{"formula": "Sn2InAl3O8", "sg": "Cm", "xc": "SevenNet-0 (machine-learned potential)", "bulk modulus K [GPa]": 65}